Simulation summary

Within MVS, cubic ScPb2TaO6 in Fm-3m (at 3 GPa) is found to have an average electron effective mass of 0.28 mₑ.
Within PBEsol, ScB3N4 in P-43m (P-43m order) is found to have an onset energy of strong light absorption (abs. coeff. 10/μm) of 3.558 eV, a R(589 nm) of 21.25 %, a refractive index at 589 nm of 2.711, an absorption index k at 589 nm of 0.000, a refractive index at 193 nm of 2.563 and an absorption index k at 193 nm of 0.994.
Within PBEsol, MgZnGa2Al2O8 in Imm2, orthorhombic ((001) in-plane biaxial strain of -0.5%) (remark: doubtful) is found to have a direction-averaged hole mass mh (harmonic mean) of 1.973 mₑ.
Li2TeCl6 in P-31c, trigonal was studied in PET-OMat-S+D3(BJ) (machine-learned potential), where its enthalpy of formation equals -1.44 eV atom⁻¹.
Within HSE06, ordered Cu2In0.5Al0.5 in C2/m, monoclinic is found to have an enthalpy of formation of -0.11 eV atom⁻¹.
ordered Hf2Te0.5S0.5 in Amm2, orthorhombic was studied in r²SCAN+SOC (remark: doubtful: it includes the strain energy of another functional's geometry), where its enthalpy of formation equals -0.78 eV atom⁻¹.
Within PBEsol, Mg2SiO4 in P-3m1, trigonal (-2.25% uniaxial deformation along [1-100], cell otherwise fixed) is found to have an onset energy of strong light absorption (abs. coeff. 10/μm) of 6.045 eV, a R(589 nm) of 7.291 %, a refractive index at 589 nm of 1.740, an absorption index k at 589 nm of 0.000, a refractive index at 193 nm of 2.005 and an absorption index k at 193 nm of 0.183. In the lab, unstrained Mg2SiO4 (forsterite) shows a refractive index of 1.67 (at 589 nm, single value for birefringent crystal).
Within HLE17, CoNi4Cu3 in P2/m, monoclinic ((001) in-plane biaxial strain of +2%) is found to have a DOS near EF (about ±0.2 eV) of 0.765 states/eV per atom, an electron spin polarization in an energy window around EF of -61.71 % and a largest atomic spin magnetic moment of 1.856 Bohr magnetons.